Simulation summary

| crystal | symmetry | theory | remark | result |
|---|---|---|---|---|
| trigonal Sr3ScTi2O9 | P-3m1 | r2SCAN | - | mean-field estimate of the ordering temperature 98 K; θCW 98 K; spin-wave bandwidth 734 meV |
| orthorhombic Ni3RhIr2 | Fddd | r2SCAN | - | avg. Bader vol. (Ni) 9.8 Å3; avg. Bader vol. (Rh) 13.6 Å3; avg. Bader vol. (Ir) 15.4 Å3 |
| monoclinic BaSrPdO3 | C2/m | r2SCAN | - | mean Bader charge on barium atoms 1.49 e; mean Bader charge on strontium atoms 1.58 e; mean Bader charge on palladium atoms 0.72 e; mean Bader charge on oxygen atoms -1.26 e |
| tetragonal MgPtAuIn | P4mm | r2SCAN | - | number of electrons in occupied 5p states per In atom 2.4; In 5p-band center vs. EF (occupied states) -4.25 eV |
| hexagonal Sc3V2Si3 | P63/mcm | r2SCAN | - | total magnetic moment per atom 0.00 μB/atom |
| orthorhombic ZrNiIn2 | Cmcm | r2SCAN | - | elastic stiffness constant C11 162 GPa; elastic stiffness constant C12 61.3 GPa; elastic stiffness constant C13 128 GPa; elastic stiffness constant C22 197 GPa; elastic stiffness constant C23 84.4 GPa; elastic stiffness constant C33 153 GPa |
| CaPtCd | Pnma | r2SCAN | metallic, and in good metals electrons carry most of the heat | Pugh's ductility index (B/G) 2.92; longitudinal wave speed cL 3.59 km/s; transverse wave speed cT 1.74 km/s; mean sound velocity vm 1.96 km/s; ΘD 208 K; amorphous limit of the lattice thermal conductivity 0.50 W/m·K |
| triclinic C15H12F2O2 | P-1 | r2SCAN+rVV10 | - | G 4.3 GPa; Young's modulus of elasticity 11.5 GPa; Poisson's ratio 0.35; density ρ 1.47 g/cm3; inverse volume compressibility 12.1 GPa; universal anisotropy 4.0 |